Computed values

Q: What does DFT (PBEsol) give for o-Hf0.5Zr0.5O2 (Pca2₁, polar) (clamped to the polar phase's (111) plane at +1% biaxial strain, in its own lowest orientation, one quasi-random Hf16Zr16O64 cell) (remark: not checked against measurements)?
A: The shortest lattice parameter of the pseudocubic cell is 5.055 angstrom, the intermediate pseudocubic lattice parameter is 5.072 angstrom and the pseudocubic long-axis length is 5.266 angstrom.

Q: What does r²SCAN+rVV10 give for P42/nmc tetragonal Hf0.5Zr0.5O2, Sc on 6.25% of cation sites, compensating O vacancies on 1.56% of O sites (stress-free, one quasi-random Hf15Zr15Sc2O63 cell) (remark: not checked against measurements)?
A: The shortest lattice parameter of the pseudocubic cell is 5.063 angstrom, the intermediate pseudocubic lattice parameter is 5.064 angstrom and the pseudocubic long-axis length is 5.163 angstrom.